Si replacing Al at the Σ9 (221) symmetric tilt boundary about [1-10] in CsCl-type RuAl, one segregated atom for every 0.80 nm² of boundary by DFT (PBEsol) (remark: not checked against measurements) → energy of the solute at its most stable segregation site minus that on a substitutional site in bulk RuAl -0.30 eV